| Crystal | Space group | Case | Method | Remark | Result |
|---|---|---|---|---|---|
| monoclinic GeSi2N4 | Cc | (001) in-plane biaxial strain of -0.75% | DFT-LDA | doubtful | hole effective mass (harmonic mean over directions) 1.320 m0 |
| monoclinic Sn5CdS6 | Pm | (010) in-plane biaxial strain of +1.5% | DFT-LDA | - | hole effective mass (harmonic mean over directions) 0.384 m0 |
| monoclinic Sn3Si3N8 | Pm | (010) in-plane biaxial strain of +1.2% | revTPSS | doubtful | hole effective mass (harmonic mean over directions) 1.898 m0 |
| rhombohedral TaLaMg2O6 | R-3 | - | GGA-PBEsol | doubtful | hole effective mass (harmonic mean over directions) 1.691 m0 |
| ScY2AlO6 | P-6m2 | - | r2SCAN meta-GGA | - | hole effective mass (harmonic mean over directions) 1.489 m0 |
| trigonal ScLaF6 | P-3m1 | - | GGA-PBEsol | doubtful | hole effective mass (harmonic mean over directions) 1.676 m0 |
| eitelite MgNa2C2O6 | - | P = 7.5 GPa | GGA-PBEsol | doubtful | hole effective mass (harmonic mean over directions) 5.805 m0 |
| tetragonal TiHfPb2O6 | P4mm | - | GGA-PBEsol | - | hole effective mass (harmonic mean over directions) 0.520 m0; relative total energy (P4/mmm phase taken as zero) -37.95 meV/atom |
| Sc2AlGaO6 | Cm | +2.4% biaxial strain in the (010) plane | GGA-PBEsol | doubtful | hole effective mass (harmonic mean over directions) 3.019 m0 |
| GeSi4C5 | I-4 | - | DFT-LDA | - | hole effective mass (harmonic mean over directions) 0.492 m0 |
| rhombohedral Al4InP5 | R3m | ε = -3% along [0001], all other strain components zero | SCAN | - | hole effective mass (harmonic mean over directions) 0.401 m0; E(ε) − E(0) 10.68 meV/atom; axial stress under uniaxial loading (tensile positive) -5.292 GPa |
| rhombohedral GaAlYLaO6 | R3 | under biaxial strain of +3% in the (0001) plane, other dimensions fixed | GGA-PBE | - | hole effective mass (harmonic mean over directions) 1.098 m0; E(ε) − E(0) 25.34 meV/atom; direction-averaged in-plane stress σip (positive for tension) 11.47 GPa |
| monoclinic AlSc3Y2N6 | Cm | - | WC | doubtful: the gap is so narrow that the bands may be inverted | hole effective mass (harmonic mean over directions) 0.481 m0 |
| rhombohedral SnZn2GeO6 | R3 | (10-10) in-plane biaxial strain of +1.5% | GGA-PBEsol | - | hole effective mass (harmonic mean over directions) 2.392 m0; E(ε) − E(0) 4.512 meV/atom; direction-averaged in-plane stress σip (positive for tension) 4.808 GPa |
| CaCrO4 | I41/amd | +1.5% biaxial strain in the (001) plane | mBJ | doubtful | hole effective mass (harmonic mean over directions) 6.438 m0 |
| monoclinic SnTi2Pb3O9 | Pm | (001) in-plane biaxial strain of +1.5% | r2SCAN meta-GGA | - | hole effective mass (harmonic mean over directions) 0.635 m0; E(ε) − E(0) 4.164 meV/atom; direction-averaged in-plane stress σip (positive for tension) 3.494 GPa |
| tetragonal HfCuNaN2 | P-4m2 | - | GGA-PBEsol | - | hole effective mass (harmonic mean over directions) 1.396 m0; Voigt–Reuss–Hill shear modulus 39.29 GPa; VRH Young's modulus 100.3 GPa; elastic modulus C13 22.75 GPa; elastic modulus C33 85.07 GPa |
| trigonal Mo3WS3Se5 | P3m1 | - | PBE+D3(BJ) | doubtful: the gap is so narrow that the bands may be inverted | hole effective mass (harmonic mean over directions) 0.939 m0 |
| orthorhombic GaAlB2N4 | Amm2 | under uniaxial strain of -1% in the [001] direction | DFT-LDA | - | hole effective mass (harmonic mean over directions) 0.627 m0 |
| ZnSiN2 | R3m | - | GGA-PBE | - | hole effective mass (harmonic mean over directions) 0.530 m0; Voigt–Reuss–Hill shear modulus 90.09 GPa; VRH Young's modulus 229.2 GPa; elastic modulus C11 313.6 GPa; elastic modulus C12 109.6 GPa |
| trigonal Hf3Sr2BaO9 | P-3m1 | - | GGA-PBE | - | hole effective mass (harmonic mean over directions) 1.195 m0 |
| trigonal Zn2CdMgO4 | P3m1 | - | GGA-PBEsol | - | hole effective mass (harmonic mean over directions) 0.480 m0; Voigt–Reuss–Hill shear modulus 29.22 GPa; VRH Young's modulus 81.72 GPa; elastic modulus C11 178.4 GPa; elastic modulus C12 120.2 GPa |
| Be2AlN2Cl | P-6m2 | - | GGA-PBEsol | doubtful | hole effective mass (harmonic mean over directions) 0.718 m0 |
| trigonal ZnMg3O4 | P3m1 | (11-20) in-plane biaxial strain of +1.5% | GGA-PBE | - | hole effective mass (harmonic mean over directions) 0.992 m0 |